GaSe, Hg dopant on a Ga site in a sheet, in-plane strain εxx = εyy = -1%, 5.56% Hg
functional: DFT (PBEsol)
net spin moment of the cell: 0.941 μB
largest spin moment on one atom: 0.063 μB

MoAs2(1 0 0) slab (C2/m, #12), 7.9 Å thick layer
functional: r2SCAN meta-GGA
calculated band gap: 0.0 eV
lab value: bulk MoAs2 (C2/m): band gap 0 eV (a metal, no gap)